Within HSE, the (001) surface of HfPtGe (Pnma) (15.3 Å film) is found to have a calculated band gap E_g of 0.00 eV.
Within r²SCAN, a nanosheet of AsNbSe5 is found to have a unit-cell edge length a of 3.602 angstrom, a b lattice parameter of 11.01 angstrom and a thickness between the outermost atoms of 7.554 angstrom.
TiNb intermetallic (P4/mmm, #123) was studied in PET-OMAD-S (machine-learned potential) (remark: doubtful: it relaxed to a cell whose proportions differ from the given one's by over 8%), where its volume per atom equals 16.8 Å3/atom.
The (1 0 0) surface of MnAl3 intermetallic (P4_2/mnm, #136) (thickness t = 15.5 Å) was studied in r2SCAN+rVV10 (remark: doubtful: it includes the strain energy of another functional's geometry), where its surface energy γ equals 1.78 J/m².
The (10-10) surface of Hf2Ni4ZnAl intermetallic (P-3m1, #164) (thickness t = 10.5 Å) was studied in r²SCAN, where its surface energy γ equals 2.59 J/m².
Within HISS, Co_{Rh} in Ir2RhGa4 intermetallic (I4/mmm, #139) (site fraction 1/4) is found to have a density of states within about 0.4 eV of the Fermi energy of 0.281 states/eV per atom.
A (10-10)-oriented slab of TiPdIn intermetallic (thickness ~8 Å, Zn replacing the outermost In atoms) was studied in r²SCAN, where its density of states within about 0.2 eV of the Fermi energy equals 1.129 states/eV per atom.
Ag3KS2Se2Zr (Cmm2, #35) was studied in LAK, where its enthalpy of formation equals -0.96 eV atom⁻¹.
AlIn2PSb2 (Cm, #8) was studied in DFT-LDA, where its calculated energy separation between the highest filled and lowest empty states equals 0.051 eV.
Sc_{Cu} in Al2CuO4 spinel (site fraction 1/4) was studied in r²SCAN, where its substitutional energy equals -7.73 eV.
The (1 0 1) surface of Mo2Pd3 intermetallic (I4/mmm, #139) (thickness t = 8.1 Å) was studied in MACE-MPA-0 (machine-learned potential), where its surface energy γ equals 2.00 J/m².
Within HSE, V_{Ir}^0 in Mg3Y4Ir intermetallic (P4/mmm, #123) (32-atom cell, μ_i = μ_i(pure element)) (remark: doubtful: it includes the strain energy of another functional's geometry) is found to have a formation energy of 2.14 eV.
P substituting for O (site 1 of 5) in beta-MgMoO4 (C2/m) (1 in 32) was studied in GGA-PBEsol, where its net spin magnetisation per cell equals 1 Bohr magnetons and its largest on-site spin moment equals 0.361 Bohr magnetons.
Al_{Ge} in ordered Sn0.5Ge2Si0.5N4 (I-4, #82) (site fraction 1/8) was studied in r²SCAN, where its unit-cell edge length a equals 6.872 angstrom, its c-axis length equals 6.887 angstrom, its average bond length at the dopant site (4 nearest neighbors) equals 1.871 angstrom and its volumetric strain based on volume per atom equals 0.248 %.
Within MACE-MPA-0 (machine-learned potential), BiGeSbTe4 (P2_1/m, #11) (remark: doubtful: it includes the strain energy of another functional's geometry) is found to have a mixing energy relative to GeBi2Te4 and GeSb2Te4 in the R-3m structure of 2.345 meV atom⁻¹.
A (110)-oriented slab of MgAgBi intermetallic (thickness ~12 Å, Au replacing the outermost Ag atoms) was studied in GGA-PBEsol, where its work function φ equals 4.11 eV.
Zr4C3 (zirconium carbide) (Cmmm, #65) was studied in MS1, where its density of states within about 0.4 eV of the Fermi energy equals 0.388 states/eV per atom.
Within GGA-PBEsol, V_{Sn}^0 in CGe2Sn (P-6m2, #187) (32 atoms/cell) (remark: doubtful: the moment doesn't fit the electron count, so bands are partly filled on this k-mesh) is found to have a calculated energy separation between the highest filled and lowest empty states of 0.000 eV.
Within TASK, UHg2 intermetallic (P6/mmm, #191) is found to have a density of states within about 0.2 eV of the Fermi energy of 0.699 states/eV per atom, a mean Fermi speed of 2.978 10⁵ m/s, an electron spin polarization in an energy window around E_F of 63.86 % and a largest on-site spin moment of 3.230 Bohr magnetons.
Within GGA-PBEsol, Gd substituting for Ti (12-fold site) in Ti5Se4 (I4/m) (1 in 15) is found to have a unit-cell edge length a of 9.731 angstrom, a c-axis length of 3.416 angstrom, an average bond length at the dopant site (12 nearest neighbors) of 2.867 angstrom and a volumetric strain based on volume per atom of 2.589 %.
V_{Mo}^0 in Ti3Mo2Ni intermetallic (P4/mmm, #123) (24-atom cell, μ_i = μ_i(pure element)) was studied in PET-OMat-S (machine-learned potential), where its formation energy equals 1.72 eV.
Within HSE, Ge_{Pb} (site 3 of 3) in Pb3S4SeSn2 (C2, #5) (site fraction 1/15) is found to have a calculated energy separation between the highest filled and lowest empty states of 0.700 eV.
Within GGA-PBEsol, Cs2TlSb (cesium thallium antimonide) (Imm2, #44) is found to have a G_Hill of 7.18 GPa, a Young's modulus (Voigt–Reuss–Hill average) of 18.26 GPa, a VRH Poisson's ratio of 0.272, a v_L (polycrystal) of 2.007 km s⁻¹, a polycrystalline shear wave velocity of 1.123 km s⁻¹ and a Debye temperature from elastic constants of 106.1 K.
C3N3P2Ti8 (P-3m1, #164) was studied in HSE12s, where its density of states within about 0.4 eV of the Fermi energy equals 0.244 states/eV per atom.